crystal	space group	case	functional	result
Al2GeS	I-42d	under 2 GPa	DFT-HSE06	calculated smallest direct gap 2.129 eV; hole mass (harmonic mean over directions) 0.527 m_e; median energy of the optical transitions 4.823 eV
TiSHCl	R3m	(0001) plane strained biaxially by -1.6%	TM	calculated band gap 1.43 eV
Ti3Ru2Ir	I4/mmm	ordered, space group I4/mmm, 56% unlike pairs	rSCAN	density of states within about 0.4 eV of the Fermi level 0.899 states/eV per atom
orthorhombic HgO	-	uniaxially strained by +1.5% along [100]	r2SCAN+D3(BJ)	hole mass (harmonic mean over directions) 1.239 m_e; energy relative to the unstrained cell 0.978 meV/atom; uniaxial stress, positive in tension 1.369 GPa
Sc3Ir2Ag3	P-62m	-	DFT-HSE06	elastic constant C33 186.5 GPa; elastic constant C44 46.38 GPa; Poisson's ratio (Hill average) 0.315; longitudinal speed of sound in a polycrystal 4.253 km/s; transverse speed of sound in a polycrystal 2.212 km/s; elastic Debye temperature 278.5 K
Y2Ni2O7	Fd-3m	-	DFT-HSE06	formation energy -2.09 eV per atom
Sn3ZnS4	Pm-3m	-	PET-OMat-S (machine-learned potential)	shear modulus (Hill average) 25.93 GPa; Young's modulus (Hill average) 67.38 GPa; elastic constant C11 122.7 GPa; elastic constant C12 22.63 GPa; elastic constant C44 16.15 GPa; Poisson's ratio (Hill average) 0.299
Li2GeF6	R3	-	PBEsol+D3	electron effective mass 0.91 electron masses
InGa2BSb4	P-4m2	-	DFT-r2SCAN	volume 27.4 Å³ per atom
CdAuF5	P-1	-	rVV10	calculated smallest direct gap 2.393 eV
MnBeZn2S4	I-42m	-	DFT-r2SCAN	density 3.592 g/cm³; mean distance to the nearest neighbour 2.215 Å; lattice constant a 5.351 Å; lattice constant c 10.43 Å; mean distance from the Mn site to its 4 nearest neighbours 2.412 Å
Hf3Si2GeN8	Cm	under 10 GPa	GW (G0W0 from PBEsol)	calculated band gap 1.53 eV